Computed values

* NdZnAsO in R-3m: r2SCAN (remark: 4f moments left out) net magnetic moment μ 0.00 μB per atom
* Sc4C2SbF2 in P63/mmc: r2SCAN net magnetic moment μ 0.00 μB per atom
* Nb11Pt2N10 in R3m, no. 160: r2SCAN net magnetic moment μ 0.00 μB per atom
* La2Ca3Te2O12 in P21/c, no. 14: r2SCAN net magnetic moment μ 0.00 μB per atom
* MgNiMn2O6 in R-3: r2SCAN+U net magnetic moment μ 0.40 μB per atom
* Sc2Cu2SrBa2O5Se2 in Cmmm, no. 65: r2SCAN net magnetic moment μ 0.00 μB per atom
* TaCeC2 in Pnma, no. 62: r2SCAN net magnetic moment μ 0.00 μB per atom
* Ta4Ba3O12 in P4/mmm, no. 123: r2SCAN net magnetic moment μ 0.00 μB per atom
* Ag3AsSe4 in I-42m, no. 121: r2SCAN net magnetic moment μ 0.00 μB per atom
* GaScGe in Cmcm, no. 63: r2SCAN net magnetic moment μ 0.00 μB per atom
* HgScIO6 in P-31c: r2SCAN+rVV10 net magnetic moment μ 0.00 μB per atom
* V2ScO4 in R3m, no. 160: r2SCAN (remark: the magnetic order is undecided) net magnetic moment μ 0.14 μB per atom
* W2NbB in Pmmn, no. 59: r2SCAN net magnetic moment μ 0.00 μB per atom
* NbScSi in Pnma, no. 62: PBEsol net magnetic moment μ 0.00 μB per atom
* Cd3Hg2CaF12 in Pmm2, no. 25: r2SCAN+rVV10 net magnetic moment μ 0.00 μB per atom
* RbLaO2 in R-3m: r2SCAN net magnetic moment μ 0.00 μB per atom